DFT results

## O monovacancy near the interface of Al2O3-capped, In-terminated InP(001), 3.3 Å into the amorphous Al2O3 from interface 2, the lower cation-terminated (001) face of InP against Al2O3, at a site bonded to 3 Al
HSE06 results
remark: one site in one model; this method missed its lab check
A_iso(27Al) of the atom with the highest spin population, q = +1: 342.1 MHz

## single oxygen vacancy near the interface between (100)-oriented orthorhombic Hf0.5Zr0.5O2 and the amorphous Al2O3 beneath it, layer: amorphous Al2O3, distance from interface 2: 5.1 Å, bonded atoms: 3 Al
HSE06 results
remark: one site in one model; this method missed its lab check
A_iso(27Al) of the atom with the highest spin population, q = +1: 718.3 MHz